Computed values

Crystal & Symmetry & Case & Functional & Remark & Result \\
\hline
product complex of the vapor-phase ligand redistribution TaI₅ + AlCl₃ → TaClI₄ + AlCl₂I & - & 2S+1 = 1 & ωB97X-D3(BJ) & - & Al-I internuclear distance for the bond formed in going from reactants to products 2.44 Å; bond order (Mayer) of the Al–I bond formed on going from reactants to products 1.23 \\
reactant complex of the gas-phase addition MoO2(acac)2 + HCl → MoO(acac)2(OH)Cl & - & singlet; acac: acetylacetonate & ωB97X-D3(BJ) & - & relative entropy at 298 K and 1 bar (vs. separated reactants) -129.8 J/(mol K); Hirshfeld charge of the first reactant fragment 0.06 e \\
CuCl adsorbed on Cu(111) & - & - & rev-vdW-DF2 & this method missed its lab check on binding energies & harmonic-oscillator adsorption free energy at 10 Pa, 200 °C -1.27 eV; harmonic-oscillator adsorption free energy at 10 Pa, 300 °C -1.04 eV; harmonic-oscillator adsorption free energy at 10 Pa, 400 °C -0.81 eV \\
gas-phase ion-pair formation e⁻ + SiEtF → SiF⁻ + C2H5⁺ + e⁻ & - & - & r2SCAN-D4//ωB97X-D3(BJ) & not checked against measurements & 0 K thermochemical limit for the reaction 10.03 eV \\
Si(001) with an overlayer of HfO$_{2}$ & - & Si atom (bonded to 1 H at 1.48 Å and 3 Si at 2.34 to 2.40 Å; 0.6 Å into the Si from the interface) in a stack & HSE06 ΔSCF & atoms' shifts narrowly missed their lab check; one small model of the interface; the frozen core made Si's shifts 12% too large in test molecules & Si 2p binding energy shift relative to the average inside the Si layer 0.00 eV \\
amorphous HfO$_{2}$ film surface with an areal OH density of 6.7/nm² & - & (cyclopentadienyl)tris(dimethylamido)hafnium adsorbed on a full inhibitor layer of isopropanol (bound by iPrOH + OH* → C3H7O* + H2O; 5.0 per nm²), less one molecule per cell,, surface cell area 1.19 nm², p = 10 Pa & transition-state theory on rev-vdW-DF2//r2SCAN+rVV10 & not checked against measurements; one patch of a glass that a learned potential made; with estimated vibrations & common logarithm of the fraction of sites occupied by the intact molecule at equilibrium at 250 °C, disregarding reactions -10.1 \\
the gas-phase reaction Ge(NMe2)(OH)3 → Ge(OH)3 + NMe2 & - & - & a collision-limit estimate on PBE0-D3(BJ) & not checked against measurements & log₁₀ of the upper-bound high-pressure-limit rate coefficient in s⁻¹ at 200 °C -13.2; log₁₀ of the upper-bound high-pressure-limit rate coefficient in s⁻¹ at 300 °C -7.5; log₁₀ of the upper-bound high-pressure-limit rate coefficient in s⁻¹ at 400 °C -3.5 \\
cleavage of the Si–N bond of the silicon nitride cluster model Si(OH)$_{2}$F-NHSiH$_{3}$ by HF in aqueous solution & - & 3 extra explicit H2O, [etchant] = 1 M, associative pathway & ωB97M-V/C-PCM//B3LYP-D4 & this method missed its lab check & ΔG(separated reactants → reactant complex) at 25 °C 24.4 kJ/mol; relative Gibbs free energy of TS1 (Si-F bond forming and 2 H transfers, 25 °C, separated reactants set to zero) 51.8 kJ/mol; Gibbs free energy of the first intermediate (adduct) relative to the separated reactants at 25 °C 25.6 kJ/mol; Gibbs free energy of the second transition state (H transfer) relative to the separated reactants at 25 °C 30.0 kJ/mol; ΔG of the second intermediate vs. separated reactants (adduct, 25 °C) -16.8 kJ/mol; G(TS3, Si-N breaking) − ΣG(isolated reactants) at 25 °C -1.6 kJ/mol \\
CoH(tmeda)Cl + SiH$_{3}$SiH$_{2}$Cl product channel of the gas-phase Co(tmeda)Cl$_{2}$ + Si$_{2}$H$_{6}$ reaction & - & tmeda: tetramethylethylenediamine & transition-state theory with Eckart tunneling on PW6B95-D3(BJ)//ωB97X-D3(BJ) & not checked against measurements & log10 rate constant (cm3 molecule-1 s-1, 100 °C, high-P limit) -27.8; log10 rate constant (cm3 molecule-1 s-1, 200 °C, high-P limit) -25.1; log10 rate constant (cm3 molecule-1 s-1, 300 °C, high-P limit) -23.4; log10 rate constant (cm3 molecule-1 s-1, 400 °C, high-P limit) -22.1 \\
Lu$_{3}$NiGa$_{5}$ & P$\bar{6}$2m, No. 189 & after r2SCAN structural relaxation & PBEsol & - & specific Sharvin conductance, (0001) plane 0.275 ×10¹⁵ S/m²; specific Sharvin conductance, (10$\bar{1}$0) plane 0.274 ×10¹⁵ S/m²; specific Sharvin conductance, (11$\bar{2}$0) plane 0.267 ×10¹⁵ S/m²; specific Sharvin conductance, (10$\bar{1}$1) plane 0.297 ×10¹⁵ S/m² \\
substitutional defect Sb_S in an unsupported 1T-SnS$_{2}$ sheet one monolayer thick & - & - & HSE06 & a lower bound, as the guest's own compounds aren't counted; not checked against measurements & defect formation energy in the neutral charge state, Sn-rich limit, elemental solid Sb reference 1.70 eV; defect formation energy in the neutral charge state, S-rich limit, elemental solid Sb reference 2.38 eV \\
HfF$_{4}$ (100) surface & - & reaction Hf(HCOO)2* + F* + HCOOH(g) → Hf(HCOO)3* + HF(g) at a top Hf atom (originally bonded to 6 F), A = 1.52 nm² per surface cell & r2SCAN+rVV10 & not checked against measurements & energy change on ligand uptake -0.52 eV \\
single Ti adatom on the Ni(111) surface & - & - & RPBE & the same calculation in r2SCAN+rVV10 missed its lab check on barriers & lowest hopping diffusion barrier 0.119 eV \\
zinc-blende CdS & - & point defect Ru$_{\mathrm{i}}$ & DD-RSH-CAM & a lower state may be missing; less sure for a partly filled d or f shell; this method missed its lab check & (+3/+2) triple donor level above the valence band 0.35 eV; (+3/+2) triple donor level below the conduction band 2.33 eV; (+2/+1) double donor level above the valence band 1.32 eV; (+2/+1) double donor level below the conduction band 1.36 eV \\
(2×1) phase of H-covered Si(001) & - & reaction H* + H* → H2(g) (recombinative desorption) at facing atoms of two dimer rows (Si-H and Si-H), lateral cell area of 2.36 nm² & r2SCAN+rVV10 & not checked against measurements & reaction energy to the separated products 2.34 eV; ΔE(ads. products), pre-desorption reaction energy 2.31 eV; ΔE$_{des}$ of the gaseous product 0.03 eV \\
Ru$_{2}$Si & Pnma, No. 62 & substitutional Ru on the Si sublattice paired with a single Si vacancy & RPBE & not checked against measurements; its lowest form is Ru vacancy plus 2 × Ru on Si's site & association energy for Ru vacancy and 2 × Ru on Si's site (energy released on pairing) 0.42 eV \\
gaseous Ta(NtBu)(NH2)3⁺ & - & doublet, cation of: triamido(tert-butylimido)tantalum & ωB97X-D3(BJ) & - & Hirshfeld partial charge on tantalum 0.88 e; total Hirshfeld charge of the NC(CH₃)₃ imido fragment 0.12 e; minimum Hirshfeld fragment charge q(NH₂) of one amido ligand 0.00 e; highest charge on a coordinated NH₂ group from Hirshfeld population analysis 0.01 e; Ta Hirshfeld spin population 0.04; NtBu spin population (Hirshfeld) 0.84 \\
amorphous 3:2:1 indium-gallium-zinc oxide & - & O atom (neighbours Zn at 1.95 Å (which has 5 O), In at 2.02 Å (5 O), In at 2.34 Å (6 O); 1.89 Å from the defect) at an O vacancy (charge +2; the missing O was bonded to 3 In and 1 Ga; nearest metals In at 2.1 Å, In at 2.5 Å, In at 2.5 Å, Ga at 2.8 Å and Ga at 3.7 Å) & HSE06 ΔSCF on r2SCAN geometries & not checked against measurements; a learned potential made the glass; without the cell's charged background, about 0.2 eV higher per unit of positive charge & O 1s binding energy relative to the average for oxygen in the defect-free film -0.69 eV \\
substitutional F on the O site in amorphous In-Zn-O (In:Zn = 1:3) & - & substituting for O that had Zn neighbors at 1.93, 2.02 and 2.03 Å and one In at 2.11 Å, Fermi energy at the conduction band edge, with respect to ½F$_{2}$ and ½O$_{2}$ & r²SCAN & a learned potential made the glass; not checked against measurements; one site in one model & formation energy of the defect in the +1 charge state -0.95 eV \\
the gas-phase ion-pair formation e⁻ + SnF4(NCMe) → SnF3(NCMe)⁺ + F⁻ + e⁻ & - & NCMe: acetonitrile & ωB97M-V//ωB97X-D3(BJ) & not checked against measurements & 0 K thermochemical limit for the reaction 8.79 eV \\
fourth transition state in the aqueous cleavage of the B-O bond of B(OH)F-OSi(OH)3 (a cluster model of borosilicate glass) by water & - & 3 further explicit waters, in pure water, associative path; at this point: B-O breaks & B3LYP-D4/C-PCM & - & boron–oxygen separation along the bond to the leaving group 1.912 Å; imaginary-mode frequency ν$_{i}$ (magnitude) 203 cm⁻¹ \\
gaseous WCl4 & - & name: tungsten tetrachloride & ωB97X-D3(BJ) & - & Hirshfeld partial charge on tungsten 0.48 e; q$_{Hirshfeld}$ per Cl atom -0.12 e; W Hirshfeld spin population 1.49; Hirshfeld spin population ρ$_{spin}$ of each Cl 0.13 \\
pristine p(2×2)-reconstructed Ge(100) with buckled dimers & - & surface Ge atom (bonded to 3 Ge, and to B of the adsorbate; 0.4 Å below the adsorbate-free surface's top heavy atom) beside reacted BCl3 (split into BCl2 (on Ge) and Cl (on Ge)), surface coverage 0.78 nm⁻² & r2SCAN on r2SCAN+rVV10 geometries & other products may be lower & atoms-in-molecules (AIM) charge on Ge in the ground state 0.11 e; atoms-in-molecules (AIM) charge on Ge with the core vacancy present and its charge counted -0.28 e \\
amorphous 1:4:1 indium-gallium-zinc oxide & - & O atom (neighbours Zn at 1.98 Å (which has 4 O), In at 2.08 Å (5 O), In at 2.14 Å (6 O); 3.71 Å from the defect) at an O vacancy holding one H (charge 0; as H on metal; the missing O was bonded to 3 Ga; nearest metals Ga at 1.8 Å, Ga at 2.0 Å, Ga at 2.3 Å, In at 2.9 Å and Zn at 3.1 Å) & HSE06 on r2SCAN geometries & not checked against measurements; a learned potential made the glass; the structure isn't a minimum in HSE06; this form is never the stable one in HSE06 & contact hyperfine parameter for O-17 -59.9 MHz; principal ¹⁷O HFCC (smallest in magnitude) -45.5 MHz; principal ¹⁷O hyperfine coupling constant of intermediate magnitude -45.7 MHz; largest-magnitude principal component of the oxygen-17 hyperfine interaction -88.5 MHz \\
gas-phase reaction TiF4 + H2O → TiF3(OH) + HF & - & - & transition-state theory on r2SCAN-D4//PBE0-D3(BJ) & not checked against measurements; the saddle lies below the separated products; the barrier from the reactants' complex may be much higher & log10 of the effective first-order rate constant in s⁻¹ for 100 Pa of coreactant at 200 °C 0.5; log10 of the effective first-order rate constant in s⁻¹ for 100 Pa of coreactant at 300 °C 1.0; log10 of the effective first-order rate constant in s⁻¹ for 100 Pa of coreactant at 400 °C 1.4 \\
amorphous Ga-Zn-O with Ga:Zn = 5:1 & - & H atom (neighbours Ga at 1.57 Å (which has 3 O), Ga at 2.08 Å (4 O); nearest O at 2.53 and 2.67 Å) at an O vacancy holding one H (charge 0; as H on metal; the missing O was bonded to 3 Ga; nearest metals Ga at 1.7 Å, Ga at 2.2 Å, Ga at 2.4 Å, Ga at 3.1 Å and Zn at 3.5 Å) & HSE06 on r2SCAN geometries & not checked against measurements; a learned potential made the glass; this form is never the stable one in HSE06 & isotropic hyperfine constant A$_{iso}$ of ¹H 114 MHz; smallest-magnitude principal value of the ¹H hyperfine tensor 109 MHz; intermediate-magnitude principal value of the ¹H hyperfine tensor 111 MHz; ¹H hyperfine interaction along the principal axis of strongest coupling 123 MHz \\
amorphous Al$_{2}$O$_{3}$ film surface with an areal OH density of 7.2/nm² & - & reaction O-[C4H12NSi]* + MoO2Br2 → O-MoOBr2(O[C4H12NSi])* at a full inhibitor layer of bis(dimethylamino)dimethylsilane (bound by SiMe2(NMe2)2 + H* → SiC4H12N* + C2H7N; 1.8 per nm²), surface cell area 1.11 nm², p = 10 Pa & transition-state theory on HSE06-D3(BJ)//r2SCAN+rVV10 & not checked against measurements; from a constrained structure, not a true saddle; one patch of a glass that a learned potential made; the slab has a lower form; with estimated vibrations & decadic logarithm of the rate coefficient in s⁻¹ for reaction out of the adsorbed state at 400 °C -7.0 \\
a-InGaZnO$_{4}$ obtained at a quenching rate of 3 K ps⁻¹ & - & O atom (bonded to 3 In and 1 Ga; 3.68 Å from the defect) at an O vacancy (charge +2; the missing O was bonded to 2 In, 1 Ga and 1 Zn; nearest metals In at 2.0 Å, Zn at 2.1 Å, Ga at 2.3 Å, In at 2.8 Å and In at 2.8 Å) & r²SCAN & not checked against measurements; a learned potential made the glass; includes a lasting rearrangement of the glass; without the cell's charged background, about 0.2 eV higher per unit of positive charge; with the core hole its sign may differ & O 1s binding energy shift in the initial-state approximation, relative to the O mean in the pristine film 0.27 eV; initial-state ΔBE(O 1s) vs. the same atom without the defect -0.14 eV \\
Rh(CH$_{2}$CHCH$_{2}$)(CO)$_{2}$ adsorbed on the Rh(211) surface & - & - & r2SCAN+rVV10//rev-vdW-DF2 & the same calculation in rev-vdW-DF2 missed its lab check on binding energies; the slab's lower magnetic state isn't used & harmonic-oscillator adsorption free energy at 10 Pa, 200 °C -3.51 eV; harmonic-oscillator adsorption free energy at 10 Pa, 300 °C -3.22 eV; harmonic-oscillator adsorption free energy at 10 Pa, 400 °C -2.93 eV \\
bare Ru(0001) & - & reaction Ru(PhEt)(Et-chd) → Ru(PhEt)* + Et-chd* (Ru(PhEt)(Et-chd) = (1-ethyl-1,4-cyclohexadiene)(ethylbenzene)ruthenium) at a full inhibitor layer of pyridine (bound by pyridine → pyridine*; 2.5 per nm²), less one molecule per cell,, 1.57 nm² cell & optB88-vdW//r2SCAN+rVV10 & not checked against measurements; the top may be a constrained point on the way into the layer & E$_{TS}$ − E(separated reactants) -0.91 eV; inhibitor-induced shift in transition-state energy (inhibited minus uninhibited surface, each at its best site) 0.91 eV \\
4H-SiC & P63mc & Ta on Si's site, on the quasi-cubic site of Si, net spin 0 μB at charge +1 and 1 μB at charge 0 & DD-r2SCAN & such values missed their lab check & PL band width W(0 K) for electron capture by the +1 state 0.30 eV; photoluminescence linewidth at 0 K for recombination of a valence-band hole with the defect in charge state 0 0.34 eV \\
gas-phase dissociative ionization e⁻ + NiCl2(thf) → NiCl2⁺ + THF + 2 e⁻ & - & thf: tetrahydrofuran & B2GP-PLYP-D3(BJ)//ωB97X-D3(BJ) & not checked against measurements; a ground state's spin is unsure & 0 K thermochemical limit for the reaction 12.59 eV \\